Computed values

Ga2Al3P3Bi2 [No. 44] / DFT-PBEsol / volume 24.2 Å³ per atom
Hf3VAl2C2 [No. 156] / HSE12 (remark: doubtful: the average over energy may be far from the value at the Fermi level itself, and can even change the other way) / density of states within about 0.2 eV of the Fermi level 0.252 states/eV per atom
MgCN2 [No. 194] / DFT (r2SCAN) / volume 10.9 Å³ per atom
ordered Ge0.25Si0.75 [No. 51], +2% strain applied along the [100] axis / CAM-B3LYP / theoretical band gap 3.53 eV
In3S2 [No. 12] / N12 / volume 24.2 Å³ per atom
3R-MoSe2 [No. 160] / r2SCAN+rVV10 / volume 20.7 Å³ per atom
TaW3 [No. 71], +1% isotropic strain within the (001) plane / DFT-PBEsol / volume 16.3 Å³ per atom
Tl2PdHgBr6 [No. 12] / DFT-PBEsol / bulk modulus 15 GPa
Nb2OsNiSn2 [No. 122] / DFT (r2SCAN) / theoretical smallest direct gap 0.690 eV
LuAl2Ga2N5 [R3m] / MGGAC / hole mass (harmonic mean over directions) 0.750 m_e
ZrWS2Te2 [No. 156], under 4 GPa pressure / r2SCAN+rVV10 / lowest optical phonon at the zone centre (negative if imaginary) 31.03 cm⁻¹
La3ZnCdSn2 [No. 44] / MACE-MPA-0 (machine-learned potential) / bulk modulus 48 GPa
Ba2MgB2O6 [No. 166] / DFT (r2SCAN) / energy of formation -3.02 eV per atom
Ag3Al [No. 65] / DFT-PBEsol / density of states within about 0.2 eV of the Fermi level 0.276 states/eV per atom / mean Fermi velocity 9.763 10⁵ m/s / Drude plasma energy (mean over directions) 7.773 eV / resistivity times mean free path, ρλ (mean over directions) 9.785 10⁻¹⁶ Ω m²
Ti3Pt2NiGa3 [No. 189] / rev-vdW-DF2 / density of states within about 0.2 eV of the Fermi level 0.636 states/eV per atom
NbCuZn2 [No. 123] / DFT (r2SCAN) / density of states within about 0.2 eV of the Fermi level 0.370 states/eV per atom / mean Fermi velocity 6.666 10⁵ m/s / Drude plasma energy (mean over directions) 6.149 eV / Drude plasma energy (in the basal plane) 6.735 eV / Drude plasma energy (along c) 4.767 eV / resistivity times mean free path, ρλ (mean over directions) 10.53 10⁻¹⁶ Ω m²
MgSc2In [P4/mmm] / DFT-PBEsol / volume 21.8 Å³ per atom
MgLuNi2P2 [No. 164] / HSEsol / volume 14.8 Å³ per atom
Sr2Ge4Sb3As [Cm] / AM05 / energy of formation -0.35 eV per atom
MgLu3C [Pm-3m] / r2SCAN-L / volume 22.5 Å³ per atom
BaPdZnIn [No. 160] / hybrid DFT (HSE06) / density of states within about 0.2 eV of the Fermi level 0.467 states/eV per atom / mean Fermi velocity 5.554 10⁵ m/s
Sr3Bi2Se4Te2 [R-3m], on the lattice of Sr3Bi2S4Te2 / HSE06+D3(BJ) / theoretical smallest direct gap 1.062 eV
ScInS2 [No. 160] / hybrid DFT (HSE06) / lattice constant a 3.733 Å / lattice constant c 22.62 Å / density 4.084 g/cm³ / mean distance to the nearest neighbour 2.722 Å / shortest distance from In to another atom 3.124 Å
MgWN2 [No. 186] / DFT (r2SCAN) / density 9.059 g/cm³ / mean distance to the nearest neighbour 2.026 Å / lattice constant a 2.936 Å / lattice constant c 11.60 Å / mean distance from the Mg site to its first shell of neighbours 1.949 Å